1. 4H-silicon carbide, S-on-C substitution neighboring a B-on-Si substitution, 4H polytype, charge 0, spin 1/2, on the hexagonal site of C and the hexagonal site of Si, about Cs symmetry, nucleus: C with 4 Si at 1.84 to 1.89 Å, 1.84 Å from the atom with the most spin: DD-PBE0 on HSE06 geometries (remark: the cell is far too small for this state; sensitive to the k-mesh; rough, as it's sensitive to the k-mesh) A_iso(¹³C) 38.2 MHz, b(¹³C) (where A∥ = a + 2b) -0.51 MHz